Calculated properties

Crystal  Case  Method  Remark  log10 of the net rate per site in s⁻¹ at 150 °C, for this reaction in the absence of competing ones  log10 of the net rate per site in s⁻¹ at 250 °C, for this reaction in the absence of competing ones  log10 of the net rate per site in s⁻¹ at 350 °C, for this reaction in the absence of competing ones  log10 of the net rate per site in s⁻¹ at 450 °C, for this reaction in the absence of competing ones
model SiOCH: methylated a-SiO₂, 2.8 Si-CH₃ nm⁻², 1.4 OH nm⁻²  reaction O-H* + RuCpEt(CO)2 → O-Ru(C5H5)(CO)2* + C2H6 (RuCpEt(CO)2 = dicarbonyl(cyclopentadienyl)(ethyl)ruthenium), in-plane cell area 1.45 nm², pressure of the gas 10 Pa  transition-state theory on optB88-vdW//r2SCAN+rVV10  r2SCAN+rVV10 missed its lab check on sticking probabilities; a lower path may exist; one patch of a glass that a learned potential made; the slab may have a lower form; with estimated vibrations  -8.2  -6.9  -6.0  -5.3
a-Si₃N₄ with 4.3 NH₂/nm² and 4.3 NH/nm²  reaction ethanedithiol → C2H5S2* + H* (by S-H scission, opening one of the surface's Si-N bonds; ethanedithiol = 1,2-ethanedithiol), in-plane cell area 1.16 nm², pressure of the gas 10 Pa  transition-state theory on rev-vdW-DF2//r2SCAN+rVV10  this method missed its lab check on sticking probabilities; a lower path may exist; its edge-sharing tetrahedra may be unusually reactive; one patch of a glass that a learned potential made; the product can fall back, so it assumes a further step that takes 1 s; the slab has a lower form; with estimated vibrations  -7.6  -9.0  -9.8  -10.5